Simulation summary

Within PET-OMat-S (machine-learned potential), Nb2PbC [#194] is found to have a Voigt–Reuss–Hill shear modulus of 71.13 GPa, an E_Hill of 180.6 GPa, an elastic tensor component C11 of 236.2 GPa, an elastic tensor component C12 of 73.56 GPa, an elastic tensor component C13 of 91.73 GPa and an elastic tensor component C33 of 192.2 GPa. Within DFT (PBEsol), Mg3Hf3Ir3In2Ga [#44] is found to have a Voigt–Reuss–Hill shear modulus of 53.33 GPa, an E_Hill of 142.8 GPa, a highest Gamma-point phonon wavenumber of the calculated cell of 321.2 cm⁻¹, a ΔE_mix vs. F-43m MgHfIrIn and F-43m MgHfIrGa of 1.703 meV per atom, a Poisson's ratio from the Hill-averaged bulk and shear moduli of 0.339 and a v_L (polycrystal) of 4.255 km/s. CsRbCa2As2 [#99] was studied in PET-MAD-S 1.6 (machine-learned potential), where its Voigt–Reuss–Hill shear modulus equals 12.16 GPa, its E_Hill equals 30.89 GPa, its elastic tensor component C11 equals 48.57 GPa, its elastic tensor component C12 equals 5.10 GPa, its elastic tensor component C13 equals 15.22 GPa and its elastic tensor component C33 equals 33.54 GPa. ScMg3AlO6 [#160] was studied in MACE-MPA-0 (machine-learned potential), where its Voigt–Reuss–Hill shear modulus equals 58.35 GPa, its E_Hill equals 154.3 GPa, its elastic tensor component C11 equals 230.5 GPa, its elastic tensor component C12 equals 121.5 GPa, its elastic tensor component C13 equals 94.99 GPa and its elastic tensor component C33 equals 220.6 GPa. Within DFT (PBEsol), Ga2BAlN3As [#6] is found to have a Voigt–Reuss–Hill shear modulus of 97.46 GPa, an E_Hill of 244.3 GPa, a highest Gamma-point phonon wavenumber of the calculated cell of 876.5 cm⁻¹, a Poisson's ratio from the Hill-averaged bulk and shear moduli of 0.254, a v_L (polycrystal) of 7.564 km/s and a transverse sound velocity v_t of the polycrystalline aggregate of 4.346 km/s. Rb2SeCl4Br2 [#139] was studied in PET-MAD-S 1.6 (machine-learned potential), where its Voigt–Reuss–Hill shear modulus equals 7.57 GPa, its E_Hill equals 19.28 GPa, its elastic tensor component C11 equals 24.28 GPa, its elastic tensor component C12 equals 6.33 GPa, its elastic tensor component C13 equals 11.45 GPa and its elastic tensor component C33 equals 20.67 GPa. In3GaSbAs3 [Amm2] was studied in DFT-LDA, where its Voigt–Reuss–Hill shear modulus equals 29.18 GPa, its E_Hill equals 75.03 GPa, its Poisson's ratio from the Hill-averaged bulk and shear moduli equals 0.286, its Vickers hardness H_V from an empirical formula equals 4.406 GPa, its v_L (polycrystal) equals 4.128 km/s and its transverse sound velocity v_t of the polycrystalline aggregate equals 2.261 km/s. Within PET-OMat-S (machine-learned potential), Nb2AgC [P63/mmc] is found to have a Voigt–Reuss–Hill shear modulus of 61.00 GPa, an E_Hill of 160.1 GPa, an elastic tensor component C11 of 251.7 GPa, an elastic tensor component C12 of 96.57 GPa, an elastic tensor component C13 of 95.61 GPa and an elastic tensor component C33 of 207.2 GPa. Within MACE-MPA-0 (machine-learned potential), EuLaZn3In [#156] is found to have a Voigt–Reuss–Hill shear modulus of 26.35 GPa, an E_Hill of 64.84 GPa, an elastic tensor component C11 of 94.86 GPa, an elastic tensor component C12 of 34.72 GPa, an elastic tensor component C13 of 22.44 GPa and an elastic tensor component C33 of 43.51 GPa. Within PET-OMat-S (machine-learned potential), ZnZr3Ti2 [#123] is found to have a Voigt–Reuss–Hill shear modulus of 25.34 GPa, an E_Hill of 69.51 GPa, an elastic tensor component C11 of 127.1 GPa, an elastic tensor component C12 of 57.10 GPa, an elastic tensor component C13 of 86.05 GPa and an elastic tensor component C33 of 98.75 GPa. Within MACE-MPA-0 (machine-learned potential), Na2SbInTe4 [P2/m] is found to have a Voigt–Reuss–Hill shear modulus of 13.29 GPa, an E_Hill of 33.91 GPa, a Poisson's ratio from the Hill-averaged bulk and shear moduli of 0.275, a v_L (polycrystal) of 2.871 km/s, a transverse sound velocity v_t of the polycrystalline aggregate of 1.599 km/s and a θ_D from the mean sound velocity of 167.6 K. Within DFT (PBEsol), CsKO [#160] is found to have a Voigt–Reuss–Hill shear modulus of 3.94 GPa, an E_Hill of 9.79 GPa, an elastic tensor component C11 of 28.34 GPa, an elastic tensor component C12 of 7.72 GPa, an elastic tensor component C13 of 3.00 GPa and an elastic tensor component C33 of 3.01 GPa. Zr8Sn3Ge [#107] was studied in PET-OMat-S (machine-learned potential), where its Voigt–Reuss–Hill shear modulus equals 32.74 GPa, its E_Hill equals 88.66 GPa, its highest Gamma-point phonon wavenumber of the calculated cell equals 241.6 cm⁻¹, its ΔE_mix vs. P4/nmm Zr2Ge and P4/nmm Zr2Sn equals 13.44 meV per atom, its Poisson's ratio from the Hill-averaged bulk and shear moduli equals 0.354 and its v_L (polycrystal) equals 4.495 km/s. V6CuPd [#200] was studied in SevenNet-0 (machine-learned potential), where its Voigt–Reuss–Hill shear modulus equals 45.37 GPa, its E_Hill equals 125.7 GPa, its elastic tensor component C11 equals 254.7 GPa, its elastic tensor component C12 equals 145.4 GPa, its elastic tensor component C44 equals 40.08 GPa and its Poisson's ratio from the Hill-averaged bulk and shear moduli equals 0.385. Within DFT (PBEsol), Ti3N [P6322] is found to have a Voigt–Reuss–Hill shear modulus of 76.12 GPa, an E_Hill of 198.6 GPa, an elastic tensor component C11 of 264.7 GPa, an elastic tensor component C12 of 134.7 GPa, an elastic tensor component C13 of 102.3 GPa and an elastic tensor component C33 of 317.9 GPa. Within PET-MAD-S 1.6 (machine-learned potential), SrHgIn2Ge [I4mm] is found to have a Voigt–Reuss–Hill shear modulus of 12.29 GPa, an E_Hill of 33.82 GPa, an elastic tensor component C11 of 58.66 GPa, an elastic tensor component C12 of 41.14 GPa, an elastic tensor component C13 of 36.20 GPa and an elastic tensor component C33 of 64.18 GPa. Li7O2I3 [#139] was studied in MACE-MPA-0 (machine-learned potential), where its Voigt–Reuss–Hill shear modulus equals 8.52 GPa, its E_Hill equals 20.33 GPa, its elastic tensor component C11 equals 46.69 GPa, its elastic tensor component C12 equals 8.00 GPa, its elastic tensor component C13 equals 1.51 GPa and its elastic tensor component C33 equals 10.44 GPa. Within PET-MAD-S 1.6 (machine-learned potential), Zr3GeO8 [#12] is found to have a Voigt–Reuss–Hill shear modulus of 107.0 GPa, an E_Hill of 275.1 GPa, a Poisson's ratio from the Hill-averaged bulk and shear moduli of 0.285, a v_L (polycrystal) of 8.035 km/s, a transverse sound velocity v_t of the polycrystalline aggregate of 4.406 km/s and a θ_D from the mean sound velocity of 640.5 K. Within DFT (PBEsol), LuScB2O6 [R-3] is found to have a Voigt–Reuss–Hill shear modulus of 72.73 GPa, an E_Hill of 190.1 GPa, a highest Gamma-point phonon wavenumber of the calculated cell of 1224 cm⁻¹, a ΔE_mix vs. R-3c LuBO3 and R-3c ScBO3 of -2.017 meV per atom, a Poisson's ratio from the Hill-averaged bulk and shear moduli of 0.307 and a v_L (polycrystal) of 7.021 km/s. Within DFT-LDA, Cs2PdH6 [#225] is found to have a Voigt–Reuss–Hill shear modulus of 5.51 GPa, an E_Hill of 14.85 GPa, an elastic tensor component C11 of 23.10 GPa, an elastic tensor component C12 of 12.76 GPa and an elastic tensor component C44 of 5.75 GPa. Within DFT (PBEsol), CuAu-type CuInS2 is found to have a Voigt–Reuss–Hill shear modulus of 26.50 GPa, an E_Hill of 71.29 GPa, a ΔE (vs. I-42d phase) of 1.72 meV per atom, a Poisson's ratio from the Hill-averaged bulk and shear moduli of 0.345, a v_L (polycrystal) of 4.805 km/s and a transverse sound velocity v_t of the polycrystalline aggregate of 2.338 km/s. Within DFT (PBEsol), Cs2KLa3Te3Se3 [#1] is found to have a Voigt–Reuss–Hill shear modulus of 15.91 GPa, an E_Hill of 40.40 GPa, a highest Gamma-point phonon wavenumber of the calculated cell of 153.8 cm⁻¹, a ΔE_mix vs. C2/m Cs2KLa3Te6 and C2/m Cs2KLa3Se6 of 6.301 meV per atom, a Poisson's ratio from the Hill-averaged bulk and shear moduli of 0.270 and a v_L (polycrystal) of 3.183 km/s. TiPt4 [#87] was studied in SevenNet-l3i5 (machine-learned potential), where its Voigt–Reuss–Hill shear modulus equals 66.70 GPa, its E_Hill equals 182.6 GPa, its elastic tensor component C11 equals 304.0 GPa, its elastic tensor component C12 equals 182.8 GPa, its elastic tensor component C13 equals 205.0 GPa and its elastic tensor component C33 equals 287.5 GPa. Within EAM (force field), AlMo5 [Cmmm] is found to have a Voigt–Reuss–Hill shear modulus of 91.46 GPa, an E_Hill of 237.8 GPa, a Poisson's ratio from the Hill-averaged bulk and shear moduli of 0.300, a v_L (polycrystal) of 6.030 km/s, a transverse sound velocity v_t of the polycrystalline aggregate of 3.221 km/s and a θ_D from the mean sound velocity of 425.9 K. Ag2CdVS2Te2 [#42] was studied in PET-OMat-S (machine-learned potential), where its Voigt–Reuss–Hill shear modulus equals 11.94 GPa, its E_Hill equals 32.93 GPa, its Poisson's ratio from the Hill-averaged bulk and shear moduli equals 0.378, its v_L (polycrystal) equals 3.396 km/s, its transverse sound velocity v_t of the polycrystalline aggregate equals 1.502 km/s and its θ_D from the mean sound velocity equals 167.5 K. Within rVV10, HfZrSnSe6 [#149] is found to have a Voigt–Reuss–Hill shear modulus of 16.45 GPa, an E_Hill of 42.59 GPa, an elastic tensor component C11 of 86.10 GPa, an elastic tensor component C12 of 28.02 GPa, an elastic tensor component C13 of 19.19 GPa and an elastic tensor component C33 of 36.65 GPa. TiCd2Sn [#123] was studied in PET-OMAD-S (machine-learned potential), where its Voigt–Reuss–Hill shear modulus equals 37.82 GPa, its E_Hill equals 98.67 GPa, its elastic tensor component C11 equals 131.9 GPa, its elastic tensor component C12 equals 70.48 GPa, its elastic tensor component C13 equals 60.00 GPa and its elastic tensor component C33 equals 115.8 GPa. Within PET-OMat-S (machine-learned potential), MgZrIrTl [#216] is found to have a Voigt–Reuss–Hill shear modulus of 34.61 GPa, an E_Hill of 95.06 GPa, an elastic tensor component C11 of 136.6 GPa, an elastic tensor component C12 of 119.1 GPa, an elastic tensor component C44 of 78.31 GPa and a Poisson's ratio from the Hill-averaged bulk and shear moduli of 0.373. In3GaTeS3 [#6] was studied in PET-MAD-S 1.6 (machine-learned potential), where its Voigt–Reuss–Hill shear modulus equals 17.13 GPa, its E_Hill equals 41.98 GPa, its Poisson's ratio from the Hill-averaged bulk and shear moduli equals 0.225, its v_L (polycrystal) equals 3.079 km/s, its transverse sound velocity v_t of the polycrystalline aggregate equals 1.833 km/s and its θ_D from the mean sound velocity equals 204.0 K. Hf3Zn2Ga [#123] was studied in PET-OMat-S (machine-learned potential), where its Voigt–Reuss–Hill shear modulus equals 41.86 GPa, its E_Hill equals 111.1 GPa, its elastic tensor component C11 equals 143.6 GPa, its elastic tensor component C12 equals 94.30 GPa, its elastic tensor component C13 equals 88.17 GPa and its elastic tensor component C33 equals 136.0 GPa. Within PET-OMat-S (machine-learned potential), MgZn2HgTe4 [Pm] is found to have a Voigt–Reuss–Hill shear modulus of 15.95 GPa, an E_Hill of 41.77 GPa, a Poisson's ratio from the Hill-averaged bulk and shear moduli of 0.309, a v_L (polycrystal) of 3.234 km/s, a transverse sound velocity v_t of the polycrystalline aggregate of 1.699 km/s and a θ_D from the mean sound velocity of 177.2 K. K2C4N4IBr [C2/m] was studied in PET-OMAD-S (machine-learned potential), where its Voigt–Reuss–Hill shear modulus equals 3.41 GPa, its E_Hill equals 9.24 GPa, its highest Gamma-point phonon wavenumber of the calculated cell equals 2147 cm⁻¹, its Poisson's ratio from the Hill-averaged bulk and shear moduli equals 0.355, its v_L (polycrystal) equals 2.665 km/s and its transverse sound velocity v_t of the polycrystalline aggregate equals 1.264 km/s.